compound & case & method & remark & log10 θ_mol,eq (fractional, non-reactive) at 250 °C \\
\hline
amorphous SiO2 surface with an OH density of 4.1 nm⁻² & bis(ethylcyclopentadienyl)ruthenium adsorbed on a full inhibitor layer of hexamethyldisilazane (bound by SiMe3(NHSiMe3) + H* → SiC3H9* + SiC3H11N; 2.8 per nm²), 1.45 nm² surface unit cell, gas-phase pressure of 10 Pa & transition-state theory on r2SCAN+rVV10 & not checked against measurements; one patch of a glass that a learned potential made; the slab has a lower form; with estimated vibrations & -9.3 \\